First-principles data

formula  case  method  remark  theoretical bandgap energy (counting any defect levels) [eV]
monoclinic HfO2, space group P21/c, doped with yttrium (6.25% of cation sites) and containing 1.56% compensating oxygen vacancies  clamped to the polar phase's (001) plane at +2% biaxial strain, in its own lowest orientation, one quasi-random Hf30Y2O63 cell  HSE06 on r2SCAN+rVV10 geometries  not checked against measurements  5.07